First-principles data

a single Bi adatom on bare β-Si3N4(0001), unreacted with the surface
functional: rev-vdW-DF2
remark: the same calculation in r2SCAN+rVV10 missed its lab check; the surface is metastable, as it has a lower form
adatom adsorption energy vs. free atom, sign chosen so that positive means bound: 3.04 eV

a single Mg adatom on bare InP(110), unreacted with the surface
functional: HSE06+D3(BJ)//r2SCAN+rVV10
remark: the same calculation in r2SCAN+rVV10 missed its lab check; the intact adatom is only metastable
adatom adsorption energy vs. free atom, sign chosen so that positive means bound: 1.75 eV

single Pd adatom, α-cristobalite SiO₂(101), 4.9 F/nm², unreacted with the surface
functional: r2SCAN+rVV10
remark: this method missed its lab check; an atom lies within the surface
adatom adsorption energy vs. free atom, sign chosen so that positive means bound: 0.97 eV

a single W adatom on bare rutile TiO2(110), unreacted with the surface
functional: r2SCAN+rVV10
remark: this method missed its lab check; rests on an intact structure that is metastable against reacting with the surface; depends on the slab's thickness
adatom adsorption energy vs. free atom, sign chosen so that positive means bound: 3.92 eV